LDA predicts that VNb2TaC4 (Pmmm) (remark: doubtful: it includes the strain energy of another functional's geometry) has a formation energy per atom of -0.57 eV atom⁻¹.